According to r2SCAN+D4, chalcopyrite CuBS$_{2}$ has an ε$_{∞}$ (isotropic average) of 7.808 and a long-wavelength refractive index n$_{∞}$ averaged over polarisation directions of 2.794.
According to r2SCAN+D3(BJ), ScGaZnO$_{4}$ (R3m) has an ε$_{∞}$ (isotropic average) of 4.041, a long-wavelength refractive index n$_{∞}$ averaged over polarisation directions of 2.010 and a Δn (n$_{e}$ − n$_{o}$) of -0.030.
At the AM05 level, SrBiPO6 (P312) (on the lattice of BaBiPO6) shows an ε$_{∞}$ (isotropic average) of 4.207 and a long-wavelength refractive index n$_{∞}$ averaged over polarisation directions of 2.051.
At the r2SCAN+D3(BJ)-ATM level, RbKNaTaSe4 (I-4) shows an ε$_{∞}$ (isotropic average) of 3.799, a long-wavelength refractive index n$_{∞}$ averaged over polarisation directions of 1.949 and a Δn (n$_{e}$ − n$_{o}$) of -0.018.
At the EV93 level, Ba$_{2}$SrCl$_{6}$ (P$\bar{6}$2m) (+4.5% shear strain between [1-100] and [0001]) shows an ε$_{∞}$ (isotropic average) of 3.062 and a long-wavelength refractive index n$_{∞}$ averaged over polarisation directions of 1.750.
According to DFT-r2SCAN, Ba3Sc2Cu2O5Te2 (I4/mmm) has an ε$_{∞}$ (isotropic average) of 6.158 and a long-wavelength refractive index n$_{∞}$ averaged over polarisation directions of 2.482.
According to DFT-r2SCAN, TlGaCl$_{5}$F (P1) has an ε$_{∞}$ (isotropic average) of 4.421 and a long-wavelength refractive index n$_{∞}$ averaged over polarisation directions of 2.103.
According to DFT-PBEsol, Cd$_{3}$Zn$_{2}$Te$_{5}$ (Imm2) (remark: doubtful) has an ε$_{∞}$ (isotropic average) of 9.116, an isotropic average of the lattice thermal conductivity tensor at 300 K of 4.401 W/(m K), an isotropic average of the lattice thermal conductivity tensor at 300 K in the absence of isotopic disorder of 4.462 W/(m K) and a long-wavelength refractive index n$_{∞}$ averaged over polarisation directions of 3.019.
According to DFT-PBEsol, CdZn$_{3}$SeS$_{3}$ (Amm2) (remark: doubtful) has an ε$_{∞}$ (isotropic average) of 6.590 and a long-wavelength refractive index n$_{∞}$ averaged over polarisation directions of 2.567.
At the DFT-PBEsol level, InGa$_{5}$AlP$_{7}$ (R3m) (remark: doubtful) shows an ε$_{∞}$ (isotropic average) of 10.40, an isotropic average of the lattice thermal conductivity tensor at 300 K of 34.85 W/(m K), a lattice thermal conductivity κ$_{⊥}$ (normal to c) at 300 K of 41.45 W/(m K), a lattice thermal conductivity κ$_{L}$ along c at 300 K of 21.66 W/(m K), an isotropic average of the lattice thermal conductivity tensor at 300 K in the absence of isotopic disorder of 36.45 W/(m K) and a long-wavelength refractive index n$_{∞}$ averaged over polarisation directions of 3.225.
According to r2SCAN+D3(BJ)-ATM, NaBiHf2O6 (R3) (+3% uniaxial strain along [11-20], other dimensions held) has an ε$_{∞}$ (isotropic average) of 4.554 and a long-wavelength refractive index n$_{∞}$ averaged over polarisation directions of 2.134.
At the DFT-PBEsol level, YTlTe$_{2}$ (R$\bar{3}$m) (remark: doubtful) shows an ε$_{∞}$ (isotropic average) of 10.72 and a long-wavelength refractive index n$_{∞}$ averaged over polarisation directions of 3.274.